First-principles data

With PBE, we obtain for PbHfF6 (R-3) a density of 7.01 g/cm³, an energy above competing phases of 58 meV/atom and a cohesive energy of 5.23 eV/atom.
With r²SCAN, we obtain for Zr6Fe13Sb (I4/mcm) a density of 7.21 g/cm³, an energy above competing phases of 136 meV/atom, a cohesive energy of 4.97 eV/atom and a states at Fermi level of 0.63 per eV per atom.
Calculations on lanarkite (Pb2O(SO4)) with r2SCAN+rVV10 yield a density of 7.16 g/cm³, an energy above competing phases of -10 meV/atom and a cohesive energy of 4.51 eV/atom. As measured, Pb2O(SO4) (C2/m) has a density of 6.92 g/cm³ (298 K).
Calculations on Bi6 Hg1 Rh2 (#148) with r2SCAN+D4 yield a density of 11.61 g/cm³ and a states at Fermi level of 0.485 per eV per atom.
With r2SCAN+rVV10, we obtain for B1 Dy1 O3 (#40) a density of 6.34 g/cm³ and an energy above competing phases of 101 meV/atom. In the lab, B1 Dy1 O3 (χ-B1 Dy1 O3 (triclinic), P-1) shows a density of 7.113 g/cm³ (polymorph made under high pressure).
Calculations on As1 Fe1 S1 (#43) with r²SCAN yield a density of 6.32 g/cm³, an energy above competing phases of 19 meV/atom and a cohesive energy of 3.84 eV/atom. When As1 Fe1 S1 (arsenopyrite, P21/c) is measured, the density is 6.2 g/cm³.
Calculations on As1 B1 O3 (#146) with r²SCAN yield a density of 1.39 g/cm³, an energy above competing phases of 44 meV/atom and a cohesive energy of 5.38 eV/atom.
With r2SCAN+rVV10, we obtain for F1 I1 Sn1 (#129) a density of 5.78 g/cm³ and a cohesive energy of 3.37 eV/atom.